Simulation summary

crystal, space group, case, functional, remark, result
pristine Co(0001), -, "surface Co atom (bonded to 9 Co, and to Ga of the adsorbate; level with the adsorbate-free surface's top heavy atom; one of 3 alike) beside reacted GaCl3 (split into ClGa (on Co) and 2 × Cl (on Co)), surface coverage 1.19 nm⁻²", RPBE ΔSCF on r2SCAN+rVV10 geometries, "its lab check passed, but had no case like this; other products may be lower; about the mean of a spin-split line", core-level Co 2p3/2 binding-energy shift (relative to the substrate's own line) -0.15 eV
reaction CoCp(CO)2* → Co(CO)2* + (Cp)* on Si-terminated CoSi2(111) precovered with 8.1 Cl per nm², -, 1.49 nm² surface supercell, optB88-vdW//rev-vdW-DF2, "the same calculation in rev-vdW-DF2 missed its lab check on clean surfaces' barriers; the surface itself rearranges; a lower path may have been missed; only an estimate, as no saddle converged; DFT didn't follow the whole path", activation barrier from the adsorbed reactant 2.14 eV; energy of the transition state relative to the gas-phase reactant 1.50 eV
a Si dangling bond (backed by three C) near the interface of SiO2 on the polar faces of 4H-SiC, -, "0.8 Å into the 4H-SiC from interface 1, the Si face, (0001), of 4H-SiC against SiO2, total charge 0, reaction: among the atoms of Si-H + H2S, a step that breaks Si-H and S-H and forms Si-H, Si-S and O-H", HSE06 hybrid DFT, one path at one site in one model; a more direct path may be much lower; not checked against measurements, forward barrier 1.45 eV; reverse barrier 0.55 eV
gas-phase formation of MoH₄ and HCl from MoH₃Cl and H₂ by protonolysis, -, -, PW6B95-D3(BJ)//ωB97X-D3(BJ), the same calculation in ωB97M-V missed its lab check on transition metals' reaction enthalpies, reaction enthalpy at 298 K 150.6 kJ/mol
"SiH₃N(CH₃)₂(ads) → SiH₂N(CH₃)₂(ads) + H(ads) on Si-terminated PtSi(011), axes b < a < c, at an Cl precoverage of 6.3 nm⁻²", -, 1.58 nm² surface supercell, harmonic transition-state theory on RPBE//rev-vdW-DF2, "may be too fast, as any rise to the separated fragments isn't counted; the reactant is unbound in this method, so this means little", log10 of the forward rate constant in s⁻¹ (200 °C) -13.3; log10 of the forward rate constant in s⁻¹ (300 °C) -9.2; log10 of the forward rate constant in s⁻¹ (400 °C) -6.3
MoOCl₄* dissociation into MoOCl₃* and Cl* on Si-terminated Mo₃Si(110) with 5.2 preadsorbed I atoms per nm², -, 1.35 nm² surface supercell, harmonic transition-state theory on rev-vdW-DF2, "this method missed its lab check on clean surfaces' barriers; any barrier to entering the layer is left out; only an estimate, as no saddle converged; may be too fast, as any rise to the separated fragments isn't counted", "log10 of the reaction probability per collision from the gas (300 °C, if the layer doesn't block it) 0.0"
amorphous oxide with a metal composition of In:Ga:Zn = 3:1:1, -, "O atom (bonded to 4 In; 3.27 Å from the defect) at interstitial H (charge -1; as H on metal; nearest metals In at 1.8 Å, In at 2.2 Å, In at 2.8 Å, Ga at 3.6 Å and In at 3.6 Å)", HSE06 on r2SCAN geometries, such values missed their lab check; a learned potential made the glass; the structure isn't a minimum in HSE06; usually not the lowest form at this charge; includes a lasting rearrangement of the glass, quadrupole coupling C_Q of ¹⁷O -2.22 MHz
AuAl₂, Fm-3m, "Br bound to the Au vacancy, Br adjacent to 8 Al, relative to the defect-free crystal and gas-phase Br₂, pure Au as reservoir for the removed Au", RPBE on rescaled r2SCAN geometries, not checked against measurements, solution energy (without zero-point energy) 3.17 eV; solution energy (with zero-point energy from r2SCAN) 3.17 eV
β-Si3N4(0001) with 6.0 NH2 and 6.0 NH per nm², -, "band of the antisymmetric N-H stretch of hydrogen-bonded NH2 bonded to Si (one mode per cell) at the reacting site after the step N-H* + N-Hf(NH2)3* → (N)2Hf(NH2)2* + NH3 (earlier: HfCl4 binds at N-H and loses Cl as HCl, then NH3 replaces the grafted group's Cl with NH2, releasing HCl (three times)), 1.5 nm² cell", DFT (PBEsol), not checked against measurements; the product may have lower forms, "infrared intensity (per cell, field normal to the surface) 6.0 km/mol"
the reaction TiF4* → TiF3* + F* on Al-terminated Al3Ti(110) precovered with 5.7 C2H5 per nm², -, 1.4 nm² cell, rev-vdW-DF2, "the barrier may be too high, as the path starts above the reactants' lowest state; the saddle has no imaginary mode on a rigid slab; the layer rearranges into a higher form than its reference, and a lower one may exist", Ti-F distance in the transition state (breaking bond) 2.34 Å; net Bader charge on the adsorbate in the transition state -2.17 e; zero-point correction to the forward barrier -0.02 eV
ScAl, Pm-3m, "freestanding 1.18 nm thick membrane with (100) surface orientation, made, 7 atomic layers, Al-terminated on both sides, T = 300 K, transport along [010]", r2SCAN meta-GGA, not checked against measurements, ballistic conductance per width (Fermi level shifted by -0.2 eV) 6.25 G₀/nm; ballistic conductance per width (Fermi level shifted by -0.1 eV) 5.79 G₀/nm; ballistic conductance per width (Fermi level shifted by +0.1 eV) 5.28 G₀/nm; ballistic conductance per width (Fermi level shifted by +0.2 eV) 5.34 G₀/nm
gaseous Zr(vinyl)(NMe2)3, -, name: tris(dimethylamido)(vinyl)zirconium, binary-encounter-Bethe (BEB) theory on G0W0 levels//ωB97X-D3(BJ), not checked against measurements, "electron-impact ionization rate coefficient (Maxwellian electrons, kT = 2 eV) 1.7e-15 m³/s; electron-impact ionization rate coefficient (Maxwellian electrons, kT = 3 eV) 1.1e-14 m³/s; electron-impact ionization rate coefficient (Maxwellian electrons, kT = 5 eV) 5.9e-14 m³/s; electron-impact ionization rate coefficient (Maxwellian electrons, kT = 10 eV) 2.8e-13 m³/s"
substitutional Al on the Si site near the interface of Si₃N₄ on the polar faces of Al₀.₂₅Ga₀.₇₅N, -, "0.8 Å into the amorphous Si3N4 from interface 2, the N face, (000-1), of Al0.25Ga0.75N against Si3N4, at a site bonded to 4 N", HSE06 hybrid DFT, one site in one model, "net spin moment (charge state 0) 1 μB; length of the Al atom's shortest bond, to N (charge state 0) 1.770 Å; intrinsic atomic orbital (IAO) charge of the Al atom (charge state 0) 1.06 e; largest Hirshfeld spin of one atom, on N (charge state 0) 0.67 μB"
amorphous oxide with a metal composition of In:Ga:Zn = 2:3:1, -, "O atom (bonded to 3 In; 3.77 Å from the defect) at interstitial H (charge +1; as a hydroxyl; nearest metals Ga at 2.4 Å, Ga at 2.5 Å, Ga at 2.6 Å, In at 2.8 Å and Zn at 2.8 Å)", LAK on r2SCAN geometries, such values missed their lab check; a learned potential made the glass, quadrupole coupling C_Q of ¹⁷O 4.04 MHz
reaction HCOOH* → HCO* + OH* on Ru(0001) precovered with 2.9 tmm per nm², -, "1.02 nm² cell, tmm: trimethylenemethane", RPBE//rev-vdW-DF2, not checked against measurements; an adsorbed state may be short-lived, reaction energy (each species adsorbed separately) -0.14 eV
gaseous LaCl3(py), -, name: trichloro(pyridine)lanthanum, binary-encounter-Bethe (BEB) theory on Hartree-Fock orbitals with an ωB97M-V threshold, not checked against measurements, total electron-impact ionization cross section at 100 eV 24.9 Å²; total electron-impact ionization cross section at 200 eV 19.5 Å²; total electron-impact ionization cross section at 500 eV 11.3 Å²; total electron-impact ionization cross section at 1000 eV 6.85 Å²
polar orthorhombic (Pca21) Hf0.5Zr0.5O2 with Al on 6.25% of the cation sites and Cl on 3.12% of the anion sites, -, "stress-free, one quasi-random Hf15Zr15Al2O62Cl2 cell", DFT (PBEsol), not checked against measurements, mean optical permittivity 5.23
"La,V co-doped antipolar orthorhombic Pbca ZrO₂ with 9.38% La and 9.38% V on the cation sites", -, "zero external stress, random alloy modelled by one Zr₂₆La₃V₃O₆₄ SQS", r2SCAN+rVV10, not checked against measurements, shortest edge of the pseudocubic cell 5.065 Å; middle edge of the pseudocubic cell 5.120 Å; longest edge of the pseudocubic cell 5.288 Å
SiO2 on Si0.5Ge0.5(001) strained to Si, -, "Si dangling bond (backed by two Si and one Ge, a model of the Pb1 centre) near the interface, 1.0 Å into the Si0.5Ge0.5 from interface 1, total charge 0, reaction: Si• + HCl → Si-Cl + H", r2SCAN + transition-state theory with a kT/h prefactor, one path at one site in one model; a route with other bond changes is lower; not checked against measurements, log10 of the zero-point-corrected forward rate per second (at 125 °C) -5.2; log10 of the zero-point-corrected forward rate per second (at 400 °C) 2.4; log10 of the zero-point-corrected reverse rate per second (at 125 °C) 9.3; log10 of the zero-point-corrected reverse rate per second (at 400 °C) 11.0
amorphous oxide of Ga and Zn in the atomic ratio 1:1, -, metal with a share of the trapped electrons at interstitial H (charge -1; with two electrons trapped on metals), r2SCAN meta-GGA, such values missed their lab check; a learned potential made the glass; some sites may ionize in a larger cell; most sites include a lasting rearrangement of the glass, size of the quadrupole coupling C_Q of ⁶⁷Zn (mean over 27 sites where that is Zn) 27.0 MHz; size of the quadrupole coupling C_Q of ⁶⁷Zn (lowest of 27 sites where that is Zn) 12.8 MHz; size of the quadrupole coupling C_Q of ⁶⁷Zn (highest of 27 sites where that is Zn) 47.3 MHz; scatter (1σ) of the size of the quadrupole coupling C_Q of ⁶⁷Zn (over 27 sites where that is Zn) 10.4 MHz; size of the quadrupole coupling C_Q of ⁶⁷Zn (mean over the 5 sites where it's bonded to 2 O) 43.2 MHz; size of the quadrupole coupling C_Q of ⁶⁷Zn (mean over the 22 sites where it's bonded to 3 O) 23.4 MHz
aqueous-phase HF attack cleaving the Ti–N linkage of the Ti(OH)₃-NHTi(OH)₃ cluster representing an oxidized titanium nitride surface, -, "3 additional explicit water molecules, 1 M etchant, pathway in which the metal first binds the incoming group", ωB97M-V/SMD//B3LYP-D4, "this method missed its lab check; the change with temperature is unreliable; rough, as its top isn't a saddle; the metal has fewer neighbors than in many solids, so may react far more easily than its film; the metal may hold too few waters; ωB97M-V's barriers on metals are below measured ones; forms with a further bridge, which can be much lower, were left out", "Gibbs energy barrier at 80 °C (largest rise from the reactants or any minimum reached first) 25.5 kJ/mol; log10 of the Eyring rate per bond in s⁻¹ (80 °C, 1 mol/L of etchant) 9.1"
reaction between surface-bound MoI₄ and one hydrogen adatom that leaves MoI₃ and HI adsorbed on the Si-terminated (10-11) face of hexagonal MoSi₂, -, -, r2SCAN+rVV10//rev-vdW-DF2, this method puts whole depositions too far uphill; the surface itself rearranges, reaction energy (each species adsorbed separately) 1.27 eV
β-Ga₂O₃ (C2/m) with 8.33% Ta occupancy of the Ga sublattice (N_Ta = 3.2×10²¹ cm⁻³), -, "neutral dopants periodically arranged on C_s sites with 6-fold oxygen coordination, undoped lattice constants from r2SCAN, SOC omitted", LAK on r2SCAN geometries, "not checked against measurements; dopant states pin the Fermi level, so the carrier count is an estimate", magnetic moment per dopant 1.34 μB; magnetic moment on Ta 0.95 μB; magnetic moment on Ta's neighbors 0.02 μB
reaction AlI3* → AlI2* + I* on Al-terminated γ-TiAl(110) precovered with 3.7 CH3CH(CH3)O per nm², -, 1.37 nm² surface supercell, rev-vdW-DF2, "this method missed its lab check on clean surfaces' barriers; the saddle has no imaginary mode on a rigid slab; the layer rearranges into a higher form than its reference, and a lower one may exist; the search may have missed a lower arrangement of the layer; the barrier may be too low, as DFT didn't follow the whole path; any barrier to entering the layer is left out; an earlier saddle may be higher", energy of the transition state relative to the gas-phase reactant -0.54 eV